Simulation summary

thallium copper technetium oxide (TlCuTc₂O₈) in C2/m was studied in DFT-r2SCAN, where its elastic constant (C44) equals 15.1 GPa, its elastic constant (C55) equals 12.3 GPa, its elastic constant (C66) equals 14.3 GPa, its elastic constant (C15) equals -9.4 GPa, its elastic constant (C25) equals -2.7 GPa and its elastic constant (C35) equals -4.1 GPa. C24H28N2 in P-1 was studied in r²SCAN+rVV10, where its elastic constant (C44) equals 5.8 GPa, its elastic constant (C55) equals 5.4 GPa, its elastic constant (C66) equals 9.5 GPa, its elastic constant (C14) equals 0.4 GPa, its elastic constant (C15) equals -0.8 GPa and its elastic constant (C16) equals -2.1 GPa. β-PbO in Pbcm was studied in r²SCAN+rVV10, where its elastic constant (C11) equals 37.6 GPa, its elastic constant (C12) equals 7.3 GPa, its elastic constant (C13) equals 13.4 GPa, its elastic constant (C22) equals 50.1 GPa, its elastic constant (C23) equals 32.8 GPa and its elastic constant (C33) equals 112 GPa. Within r²SCAN+rVV10, H₃OCdCl₃ in Pnma is found to have an elastic constant (C11) of 19.3 GPa, an elastic constant (C12) of 9.8 GPa, an elastic constant (C13) of 10.4 GPa, an elastic constant (C22) of 37.4 GPa, an elastic constant (C23) of 13.5 GPa and an elastic constant (C33) of 22.1 GPa. barium nickel iridium oxide (BaNiIrO₆) in P312 was studied in r²SCAN+U, where its elastic constant (C11) equals 195 GPa, its elastic constant (C12) equals 90.3 GPa, its elastic constant (C13) equals 65.7 GPa, its elastic constant (C33) equals 137 GPa, its elastic constant (C44) equals 35.3 GPa and its elastic constant (C15) equals -15.8 GPa. Within DFT-r2SCAN, the Ta-Fe-Sn compound Ta₂Fe₃Sn in P6₃/mmc is found to have an elastic constant (C11) of 292 GPa, an elastic constant (C12) of 105 GPa, an elastic constant (C13) of 113 GPa, an elastic constant (C33) of 269 GPa and an elastic constant (C44) of 57.3 GPa. Within DFT-r2SCAN, the Hf-Mn-Fe compound HfMnFe₄ in F-43m is found to have an elastic constant (C11) of 226 GPa, an elastic constant (C12) of 90.5 GPa and an elastic constant (C44) of 86.1 GPa. Within DFT-r2SCAN, the Ba-Pd-Al compound BaPdAl₂ in Cmcm is found to have an elastic constant (C44) of 21.2 GPa, an elastic constant (C55) of 50.2 GPa and an elastic constant (C66) of 17.7 GPa.